DFT results

Formula & Case & Method & Remark & Result \\
\hline
cubic-derived (Fm-3m) HfO2 (111) film with 5 layers of metal ions and vacuum on both sides & 2 O replaced by 2 F apiece on each surface per 44 Å² cell & LDA on r2SCAN+rVV10 geometries & not checked against measurements & E_rel of the parent crystal (reference: bulk monoclinic P21/c) 166.0 meV per cation \\
zircon (ZrSiO4) & La–La complex (LaZr–LaZr), charge -1, spin 1/2, about Cs symmetry, nucleus: Si with 4 O at 1.60 to 1.62 Å, 1.62 Å from the atom with the most spin & r2SCAN on HSE06 geometries & the isotropic part lacks core polarization & ²⁹Si isotropic hyperfine coupling constant 19.0 MHz; ²⁹Si anisotropic HFCC A_aniso (A∥ = A_iso + 2A_aniso) -0.31 MHz \\
amorphous indium-zinc oxide (2:1 In:Zn) & 24 Zn atoms, pristine structure from quench run 5 & LAK on r2SCAN geometries & such values missed their lab check; a learned potential made the glass & mean absolute ⁶⁷Zn NQCC (C_Q) over all Zn nuclei 22.1 MHz; average magnitude of C_Q(⁶⁷Zn) for the 17 Zn atoms bonded to 4 O 23.2 MHz; average magnitude of C_Q(⁶⁷Zn) for the 7 Zn atoms bonded to 5 O 19.3 MHz \\
In-Ga-Zn oxide (amorphous, 1:2:1 metal atomic ratio) & In atom (with a share of the trapped electrons; neighbours O at 2.08, 2.19, 2.31 and 2.38 Å; nearest metal Ga at 2.71 Å; 3.11 Å from the defect) at an O vacancy holding one H (charge -1; as H on metal; the missing O was bonded to 1 In and 2 Ga; nearest metals Ga at 1.9 Å, In at 2.0 Å, Ga at 2.5 Å, Zn at 2.7 Å and In at 3.1 Å) & r²SCAN & a learned potential made the glass; metals trap two of the electrons, and in HSE06 such forms are almost never as stable as charge +1; includes a lasting rearrangement of the glass & s-electron gain inside the atomic sphere vs. the same atom with no defect 0.14 \\